First-principles data

Within DFT-PBEsol, Ta₂SrSb₂O₉ [Fmm2, no. 42] is found to have a computed energy band gap of 1.94 eV. Within r2SCAN+rVV10, Fm-3m Al(110) on Pnma BaH2(100) is found to have a shortest interatomic distance across the interface of 1.73 Å and an interfacial dipole of 1.31 eV.